First-principles data

Calculations on the surface reaction RhCl(PF3)2(ads) + B(ads) → Rh(PF3)2(ads) + BCl(ads) on Rh(211) with RPBE//rev-vdW-DF2 (remark: a bond is so stretched that an adsorbate may be little more than its pieces; the barrier may be far too high, as the path may not begin at the reactant's lowest pose; the path may not begin at the reactant's pose) yield a barrier height from the separately adsorbed reactants of 1.40 eV.

Calculations on the reaction MoO2Br2* + B* → MoO2Br* + BBr* on Mo(110) precovered with 23.2 B per nm² (1.12 nm² cell) with optB88-vdW//rev-vdW-DF2 (remark: the same calculation in rev-vdW-DF2 missed its lab check on clean surfaces' barriers; only an estimate, as no saddle converged) yield a barrier height from the separately adsorbed reactants of 0.01 eV.